Simulation summary

When Na2NiF6 (P321) is calculated with r²SCAN+U, the volumetric elastic modulus is 38 GPa, the modulus of elasticity in shear is 13 GPa and the modulus of elasticity in tension is 36 GPa. We ran DFT-PBE on Gd6 Sb2 Si1 (P-62m) and found that its magnetization M is 5.23 μ_B/atom. When Co1 F4 Rb1 (Cmcm) is calculated with r²SCAN+U, the crystallographic density Dx is 3.75 g/cm³ and the E_compound − E_competing phases is 13 meV per atom. When Cu4 S4 Ti1 (I-42m) is calculated with DFT-r2SCAN, the calculated energy band gap is 1.59 eV.